Computed values

tetragonal spinel cadmium manganite by r2SCAN+U+rVV10 → density 5.72 g/cm³, energy above competing phases -21 meV/atom
ideal beta-cristobalite beryllium fluoride by DFT (r2SCAN) → density 1.73 g/cm³, cohesive energy 5.33 eV/atom; vs expt.: cohesive energy 359.4 kcal/mol (β-cristobalite); BeF2 (amorphous): density 1.986 g/cm³ (298 K)
LiPd₂GaO₆ (C2/c) by DFT (r2SCAN) → density 5.61 g/cm³, cohesive energy 4.10 eV/atom
iron vanadate (Pnc2) by hybrid DFT (HSE06) → calculated least direct gap 3.02 eV; vs expt.: FeVO4 (P-1): optical gap 2.1 eV
CrCl2 (C2/m) by r2SCAN+U+rVV10 → density 2.99 g/cm³; vs expt.: CrCl2 (orthorhombic, Pnnm): density 2.878 g/cm³
LiTmS₂ (R3̄m) by DFT-PBE → density 5.02 g/cm³, energy above competing phases -57 meV/atom
Cs2NaCeCl6 (Fm-3m) by DFT (r2SCAN) → density 3.24 g/cm³, energy above competing phases -4 meV/atom, cohesive energy 3.87 eV/atom
Tl₂Hf₃O₇ (P2₁/m) by hybrid DFT (HSE06) → energy of formation -2.79 eV/atom
Sr₃Si₅ (P6̄2m) by DFT-PBE → net moment 0.00 μB/atom
CaRu₄Zn₂Ge₂ (I4/mmm) by DFT (r2SCAN) → largest atomic moment 0.78 μB, magnetisation 0.28 T, size of the spin polarisation at Fermi level 57 %, lead of parallel spins over the best other order 0.0 meV per magnetic atom
CoRuI₅ (C2/m) by r2SCAN+U+rVV10 (remark: the magnetic order is undecided) → net moment 0.29 μB/atom
Cs₃CuCoO₅ (C2/m) by DFT-PBEsol → largest atomic moment 1.72 μB, magnetisation 0.00 T, lead of parallel spins over the best other order -3 meV per magnetic atom
Bi₂Hg₂Te₃ (P3̄m1) by r2SCAN+rVV10 → energy of formation -0.14 eV/atom
MnSbO₄ (Cmmm) by r2SCAN+rVV10 → largest atomic moment 3.27 μB, magnetisation 0.00 T, lead of parallel spins over the best other order -66 meV per magnetic atom
PbLu₂Se₄ (I4̄m2) by r2SCAN+rVV10 → energy of formation -1.57 eV/atom
Ba₃Ho₄O₉ (R32), gap: HSE06, wavelength: 589, thickness: 500 by PBEsol with independent particles and HSE06's gap, at 589 nm (remark: 4f levels left out) → refractive index at 589 nm, if that lies below the direct gap 2.03, birefringence at 589 nm, if that lies below the direct gap 0.031
NaLi₂N (R3̄m) by DFT (r2SCAN) → net moment 0.00 μB/atom
molybdenum(II) chloride (C2/m) by r2SCAN+U+rVV10 → largest atomic moment 2.82 μB, magnetisation 0.59 T
KLiSi₂O₅ (P2₁) by r2SCAN+rVV10 → density 2.63 g/cm³, energy above competing phases -8 meV/atom, cohesive energy 5.77 eV/atom
CsTc3Te3 (Immm) by r2SCAN+rVV10 → volume 29.2 Å³/atom
Hf₈Fe₁₁Co₄Zn (C2/m) by DFT (r2SCAN) → volume 14.4 Å³/atom
SbBrCl₈ (C2) by r2SCAN+D4 → calculated least direct gap 1.87 eV
WReB₄ (P6̄m2) by DFT-PBE → calculated band gap 0.00 eV
Pb₂Ac₂O₇ (Fd3̄m) by DFT (r2SCAN) → density 9.22 g/cm³, energy above competing phases -122 meV/atom, cohesive energy 5.27 eV/atom
KAuTe2 (P4/mbm) by DFT (r2SCAN) → electronic permittivity by r2SCAN 9.52
LaCo2B2C (I4/mmm) by DFT (r2SCAN) → energy of formation -0.29 eV/atom
KNi₂CrO₆ (P3̄1m) by r2SCAN+rVV10 → volume 13.1 Å³/atom
δ-tantalum oxynitride by hybrid DFT (HSE06) → net moment 0.00 μB/atom
KCuSe (P6₃/mmc) by r2SCANh → energy of formation -0.87 eV/atom
LiFe6Ge6 (P6/mmm), transition: Néel by PBE force theorem, mean field → mean-field Néel temperature by the force theorem 1082 K
Sr₂LuTaO₆ (C2/m) by hybrid DFT (HSE06) → calculated least direct gap 5.40 eV
BaTiF₅ (Imma) by constrained RPA (on PBEsol's bands without spin) → repulsion U in the frontier d bands by constrained RPA 6.1 eV, Hund's coupling J in the frontier d bands by constrained RPA 0.47 eV, ratio U/W of the frontier d bands by constrained RPA 7.96, ratio of the cost of moving an electron between two ions to its orbitals' spread by hopping 7.13